DFT results

With CCSD(T)//PBE0-D3(BJ), we obtain for the gas-phase reaction [BeF2]2 → 2 BeF2 (remark: not checked against measurements) a 298 K dissociation enthalpy of 150.0 kJ/mol.
Calculations on the dissociation of NiCl2 into NiCl and Cl in the gas phase with B2GP-PLYP-D3(BJ)//ωB97X-D3(BJ) (remark: not checked against measurements; spin-contaminated; an electronic state is unsure) yield a BDE(0 K) of 4.28 eV.
Calculations on La-doped wurtzite Al0.75Sc0.25N with La on 16.7% of cation sites (Al28Sc12La8N48 SQS (one configuration), (0001) film strained biaxially by +1%, homogeneous +P to -P or reverse switching through the layered hexagonal structure) with DFT-r2SCAN (remark: the same calculation in r2SCAN+rVV10 missed its lab check; real films switch at far lower fields) yield a theoretical intrinsic coercivity from the steepest slope of the polarization-reversal path, forward of 24.3 MV/cm and an Ec,int from the path's maximum slope, backward direction of 26.2 MV/cm.
Calculations on a freestanding (101)-oriented ZrO2 thin film 12 cation layers thick, cut from the ferroelectric orthorhombic Pca2_1 phase (polarized along c, with OH⁻ and H⁺ bound to the positive and negative surfaces respectively, each at a coverage of 1 per 37 Å²) with r2SCAN+rVV10 (remark: not checked against measurements; sensitive to the arrangement of H; the k-mesh can miss a band edge) yield an ionisation energy of the positively polarised face of 6.24 eV, an IE of the P⁻ face of 6.03 eV, an EA (positive polar face) of 2.24 eV, an electron affinity (negative polarization face) of 2.03 eV and a computed electronic band gap (counting any surface states) of 4.00 eV.
With transition-state theory on r2SCAN+rVV10, we obtain for (2,4-dimethylpentadienyl)(ethylcyclopentadienyl)ruthenium adsorbed on a full inhibitor layer of acetic acid (bound by AcOH + OH* → C2H3O2* + H2O; 0.7 per nm²) on methyl-functionalized amorphous SiO2 (model of SiOCH) with 2.8 Si-CH3/nm² and 1.4 OH/nm² (at a gas pressure of 10 Pa, in a 1.45 nm² simulation cell) (remark: not checked against measurements; one patch of a glass that a learned potential made; the slab may have a lower form; with estimated vibrations) a log₁₀ of the equilibrium fractional surface coverage of the undissociated molecule at 250 °C, reactions excluded of -9.4.
Calculations on the He + Au system (two neutral atoms in free space) (state: lowest found, energy reference: free atoms) with scalar-relativistic LDA (remark: not checked against measurements) yield a pair potential V(r) at r = 2.4 Å of 0.018 eV, a pair potential V(r) at r = 2.6 Å of -0.012 eV and a pair potential V(r) at r = 2.8 Å of -0.024 eV.
With harmonic transition-state theory on r2SCAN+rVV10//rev-vdW-DF2, we obtain for CH3NC(CH3)NCH2* → CH3NC(CH3)NCH* + H* on Al/Ni-terminated NiAl(110) (remark: the same calculation in rev-vdW-DF2 missed its lab check on barriers) a lg(k_fwd/s⁻¹) at 200 °C of 7.1, a lg(k_fwd/s⁻¹) at 300 °C of 8.2, a lg(k_fwd/s⁻¹) at 400 °C of 8.9, a log10(k_rev/s⁻¹) at 300 °C, per site at unit coverages of 7.8 and a reactive sticking coefficient at 300 °C (log10) of 0.0.
Calculations on the gas-phase dissociative ionization e⁻ + NiPr2 → NiPr + iPr⁺ + 2 e⁻ (parent molecule: diisopropylaminyl radical) with CCSD(T)//ωB97X-D3(BJ) (remark: not checked against measurements) yield a 0 K thermochemical limit for the reaction of 10.53 eV.
With RPBE, we obtain for diffusion of the Ni self-interstitial along the coincidence interface of NiAl(110) with Ru(0001) (8:15 coincidence cell, rotation angle 30°, Ru strained by -0.2% and -2.2%) (remark: the same calculation in r2SCAN missed its lab check; an idealized interface) a segregation energy relative to the same defect in bulk NiAl (negative = favourable) of -1.83 eV.
Calculations on the reaction RuCp2 → C10H9Ru* + H* (by C-H scission, with the H going to the surface's N; RuCp2 = bis(cyclopentadienyl)ruthenium) at a full inhibitor layer of trimethoxy(propyl)silane (bound by Si(nPr)(OMe)3 → SiC5H13O2* + CH3O*; 1.7 per nm²) on clean (100)-oriented TiN surface (1.78 nm² surface unit cell) with optB88-vdW//r2SCAN+rVV10 (remark: not checked against measurements) yield a transition-state energy referenced to the reactants at infinite separation of 1.54 eV, an activation barrier from the adsorbed state of 2.14 eV, a ΔETS = ETS(with inhibitor) − ETS(without inhibitor), best site on each surface of 1.23 eV and a reaction energy from the separated reactants to the adsorbed products of 1.29 eV.
Calculations on a suspended (100)-oriented film, 1.75 nm in thickness, of CoSi (P213) (thickness: 32 atomic layers, termination on both faces: Co/Si cut 0.87 Å above the next Co/Si layer, temperature: 300 K, current direction: less conductive in-plane <100>) with PBEsol on rescaled r2SCAN geometries (remark: not checked against measurements; functionals differ widely on its moments) yield a conductance per unit width in the ballistic limit (Fermi energy shifted by -0.2 eV) of 5.18 G₀/nm, a conductance per unit width in the ballistic limit (Fermi energy shifted by -0.1 eV) of 4.21 G₀/nm, a conductance per unit width in the ballistic limit (Fermi energy shifted by +0.1 eV) of 5.00 G₀/nm and a conductance per unit width in the ballistic limit (Fermi energy shifted by +0.2 eV) of 4.20 G₀/nm.
With PBEsol ΔSCF on r2SCAN+rVV10 geometries, we obtain for a C atom (in C3H9Si; bonded to 3 H and Si; one of 3 alike) of reacted SiMe3(OMe) (split into C3H9Si (on O) and CH3O (on Mo)) on Mo(110)-(2×1)-O (θ = 1/2, 3-fold hollow sites) (θ = 0.89 nm⁻²) (remark: not checked against measurements; other products may be lower) a core-level C 1s binding-energy shift (relative to C bonded to 3 H and Si in gaseous SiMe3(OMe), after adding the adsorbate-free surface's work function) of -0.53 eV.
Calculations on an O atom (bonded to 1 In, 1 Ga and 1 Zn; 1.85 Å from the defect) at interstitial H (charge -1; as a hydroxyl; nearest metals Ga at 2.4 Å, In at 2.7 Å, In at 2.8 Å, Zn at 3.0 Å and In at 3.0 Å) in amorphous oxide with a metal composition of In:Ga:Zn = 1:1:2 with DFT-r2SCAN (remark: such values missed their lab check; a learned potential made the glass; it may ionize in a larger cell; metals trap two of the electrons, and in HSE06 such forms are almost never as stable as charge +1; includes a lasting rearrangement of the glass) yield a ¹⁷O C_Q of 3.71 MHz and an asymmetry parameter of the nuclear quadrupole interaction of 0.67.
Calculations on an antiparallel bilayer of WSe2 sliding from AbA BaB to AbA CbC stacking (site order: bottom to top, uppercase = anion) with DFT (LDA) (remark: not checked against measurements) yield a lattice parameter fixed to that of the isolated monolayer of 3.252 angstrom, an energy barrier along the sliding pathway from the AbA BaB-stacked structure of 39.17 meV per unit cell, a sliding energy barrier per unit area from AbA BaB stacking of 4.275 meV/Å², an activation barrier Ea along the sliding path from AbA CbC stacking of 1.71 meV per unit cell and a peak interfacial shear stress for layers sliding out of the AbA BaB configuration of 832 MPa.
With r2SCAN+rVV10, we obtain for the etch step (*Si)GeI3 → *SiI + GeI2(g) (GeI2 leaving) on slab of Si(111) whose top-layer atoms are each capped with one H (1.15 nm² supercell) a zero-point correction to the activation barrier of -0.02 eV and a zero-point correction to the reaction energy (to the separated products) of -0.02 eV.
Calculations on CF2O(ads) on Ru(0001) with rev-vdW-DF2 (remark: some starts fell apart, so it may be short-lived) yield a ΔE_ZPE upon adsorption of -0.02 eV, a net QTAIM charge on the adsorbate of -0.81 e, a ΔΦ (after minus before adsorption) at one adsorbate per 1.02 nm² of 0.46 eV and a highest-frequency harmonic mode of the adsorbate of 969 1/cm.
With PBE0-D3(BJ)//ωB97X-D3(BJ), we obtain for the gas-phase DEA reaction RuBr2 + e⁻ → RuBr + Br⁻ (remark: not checked against measurements) a 0 K thermochemical limit for the reaction of 0.12 eV.
Calculations on the reaction Si-C + NH3 → Si-NH2 + H-C of one molecule with one Si-C bond in Si40C44H60 model of a-SiC:H at 42 at% H (at one typical 1.91 Å bond of the attacked SiC4 unit, leaving-group C attached to 1 H and 3 Si, its other bonds at 107°, 111° and 115° to this one) with rev-vdW-DF2 on r2SCAN+rVV10 geometries (remark: the same calculation in r2SCAN+rVV10 missed its lab check on reaction energies; the glass is a bond-switching model; other bonds change too) yield a reaction energy relative to the gas-phase molecule and the pristine glass (negative = exothermic) of 2.48 eV.
With HSE06 on r2SCAN+rVV10 geometries, we obtain for polar orthorhombic (Pca21) HfO2 (clamped to the polar phase's (001) plane at -1% biaxial strain, in its own lowest orientation) (remark: not checked against measurements) a highest occupied electronic level measured from that of the polar Pca2_1 film, with energies lined up at the anions of 0.00 eV and an anion-aligned conduction band edge, with the polar Pca21 film's conduction band edge as zero of 0.00 eV.
With DFT-r2SCAN, we obtain for a Ga atom (neighbours O at 1.83, 1.83, 1.92 and 2.02 Å; nearest metal Zn at 2.89 Å; 2.49 Å from the defect) at an O vacancy (charge +2; the missing O was bonded to 1 In and 3 Ga; nearest metals Ga at 2.2 Å, In at 2.3 Å, Ga at 2.5 Å, Ga at 2.6 Å and Ga at 3.0 Å) in amorphous oxide with a metal composition of In:Ga:Zn = 1:3:2 (remark: such values missed their lab check; a learned potential made the glass; the sign means little, as η is near 1) a ⁷¹Ga C_Q of 31.2 MHz and an asymmetry parameter of the nuclear quadrupole interaction of 0.94.
Calculations on the initial uptake of dicarbonyl(methylcyclopentadienyl)(nitrosyl)molybdenum after the inhibitor acetic acid (100 Pa; a layer with a one-molecule gap in each cell wherever it stays) on bare W(110) surface versus an amorphous Si3N4 surface with 4.3 NH2 per nm² and 4.3 NH per nm² (precursor pressure of 10 Pa) with transition-state theory on r2SCAN+rVV10 (no better than guessing on published processes) (remark: this method missed its lab check on sticking probabilities; first steps on ideal surfaces, not a film's selectivity; one patch of a glass that a learned potential made; the limits are for a further step that takes 1 s or no time; the slab has a lower form; this approach missed its lab check on selectivity; uptake on W(110) is rough) yield a lower bound on the orders of magnitude by which uptake is faster on W(110) than on Si3N4 at 150 °C of -15.1, a lower bound on the orders of magnitude by which uptake is faster on W(110) than on Si3N4 at 250 °C of -13.0, a lower bound on the orders of magnitude by which uptake is faster on W(110) than on Si3N4 at 350 °C of -11.6, an upper limit of log10 of the uptake rate on W(110) over that on Si3N4 at 150 °C of -7.0, an upper limit of log10 of the uptake rate on W(110) over that on Si3N4 at 250 °C of -6.5 and an upper limit of log10 of the uptake rate on W(110) over that on Si3N4 at 350 °C of -6.1.
Calculations on the aqueous oxidation of the Si-Si bond of SiH3-SiH3 (a cluster model of silicon) by H2O2 (3 additional explicit water molecules, 1 M etchant, stepwise oxidation, alternative to the lowest pathway found) with DLPNO-CCSD(T)/CBS//B3LYP-D4 plus ωB97M-V/SMD solvation (remark: this method missed its lab check) yield a ΔG‡(25 °C, largest rise from reactants or any earlier minimum) of 145.3 kJ/mol.
With PBEsol on rescaled r2SCAN geometries, we obtain for a free-standing wire, 0.58 nm across and running along [2-1-10], of MoP (P-6m2) (modeled as a periodic Mo3P3 cell of 6 atoms) (remark: functionals differ widely on its moments; its moments gain little, and may vanish with more k-points) a density of states at the Fermi level of 0.623 states/(eV atom).
Calculations on the etch step *Au + *Cl → AuCl(g) (the Au is an adatom, and takes Cl from the terrace) on Au(111) whose terrace holds 0.9 Cl atoms per nm² (surface unit cell of 1.16 nm²) with RPBE//r2SCAN+rVV10 (remark: not checked against measurements; a higher saddle may lie on the way) yield an activation barrier of 0.01 eV, a reverse activation barrier relative to the adsorbed products of 0.31 eV and a max_(i<j) (Ej − Ei) along the reaction path, including desorption of 1.17 eV.
With r2SCAN-D4//ωB97X-D3(BJ), we obtain for the gas-phase dissociative electron attachment e⁻ + α-terpinene → C7H9 (SMILES CC1=CC=[C]CC1) + iPr⁻ (parent molecule: 1-isopropyl-4-methyl-1,3-cyclohexadiene) (remark: not checked against measurements) a 0 K thermochemical limit for the reaction of 4.24 eV.
Calculations on Li2LaTa2O7 (I4/mmm) (after r2SCAN structural relaxation) with r2SCAN + SOC + Boltzmann transport with a constant relaxation time (remark: the same calculation in r2SCAN missed its lab check on Hall coefficients for a constant mean free path; the mean Hall coefficient's sign depends on the scattering that is assumed; so anisotropic that a polycrystal's value can lie far from the mean; numerically unsure, as it hardly conducts in one direction) yield an ordinary Hall coefficient R0 at 295 K in a weak field parallel to a (negative for electron-like carriers) of 12.7 ×10⁻¹⁰ m³/C, a weak-field ordinary Hall constant at 295 K for a c-axis field (positive if hole-like) of -9.03 ×10⁻¹⁰ m³/C and a direction-averaged initial slope dρ_H/dB of the ordinary Hall resistivity at 295 K (negative if electron-like) of 5.47 ×10⁻¹⁰ m³/C.
Calculations on a near-interface Si dangling bond backed by three Si, HfSiO4 on Si(001) (0.6 Å into the Si from interface 1, the upper (001) face of Si against HfSiO4, total charge 0, reaction: Si• + H2O → Si-OH + H) with r2SCAN+rVV10 (remark: one path at one site in one model; the released atom ends up bonded, not free; an end point may not be fully relaxed; the path dips below its start; the reactants have a lower arrangement; not checked against measurements) yield an EIS − E(DB⁰) − E(H2O, gas) of -0.36 eV.
Calculations on an inhibitor layer of 2,2,6,6-tetramethyl-3,5-heptanedione (enol) (bound by Hthd + NH2* → C11H19O2* + NH3) on amorphous Si3N4 with surface densities of 4.3 NH2 and 4.3 NH per nm² (1.16 nm² supercell, coverage of 0.9 molecules/nm²) with r2SCAN+rVV10 (remark: one patch of a glass that a learned potential made; the slab has a lower form; this layer may not form) yield a mean d(O-Si) of the bonds to the surface of 1.67 angstrom, a mean net Bader charge of the largest adsorbed fragment per molecule of -0.87 e and a difference in cell dipole moment, inhibited minus uninhibited surface (positive if its positive end points outward) of 0.03 e Å.
With ωB97M-V//ωB97X-D3(BJ), we obtain for the gas-phase reaction Ru(dmbd)(CO)2 + Si(NH2)4 → RuH(NHSi(NH2)3)(dmbd)(CO)2 (second reactant: a molecular model of an amino group; surface modeled: silicon nitride; dmbd: 2,3-dimethylbutadiene) a κ_Eckart (highest TS, 100 °C) of 2.1, a κ_Eckart (highest TS, 200 °C) of 1.6, a κ_Eckart (highest TS, 300 °C) of 1.3 and a κ_Eckart (highest TS, 400 °C) of 1.2.
With r2SCAN+rVV10, we obtain for one CH4 molecule in hydrogen-containing amorphous carbon (36 at.% H, cell formula C96H54) (at rest in the deepest energy well of a single cell, centered 2.32 Å from the closest atom of the undisturbed matrix, with a closest H–H contact of 1.84 Å) (remark: the glass is a bond-switching model) a net charge of the molecule from Bader analysis of -0.02 e, a maximum intramolecular bond length d_max of 1.090 angstrom, a Δr_max of the host atoms of 0.30 angstrom and a deformation energy of the glass of 0.13 eV.
Calculations on a suspended (110)-oriented film, 2.26 nm in thickness, of CuAl2 (I4/mcm) (21-layer slab, Al-terminated on both sides, outermost Al–Al interlayer spacing 1.35 Å before relaxation, transport along [001] at 300 K) with RPBE on rescaled r2SCAN geometries (remark: not checked against measurements) yield a width-normalized ballistic conductance of 23.6 G₀/nm, a ballistic conductance per unit area of 0.792 ×10¹⁵ S/m², a ballistic conductance per unit area normalised by its bulk value of 0.701 and a conductivity relative to bulk at the same constant relaxation time of 0.527.
Calculations on TiSi2 (Fddd) (C54, lattice parameters b < a < c, pure shear stress on (001) in the [110] direction) with DFT-r2SCAN yield a stored elastic energy under 1.4% shear deformation of 0.7 meV atom⁻¹, a stored elastic energy under 3.5% shear deformation of 4.6 meV atom⁻¹, a stored elastic energy under 7% shear deformation of 18.7 meV atom⁻¹, a stored elastic energy under 10.5% shear deformation of 42.4 meV atom⁻¹, a stored elastic energy under 14% shear deformation of 75.3 meV atom⁻¹ and a stored elastic energy under 17.5% shear deformation of 116.4 meV atom⁻¹.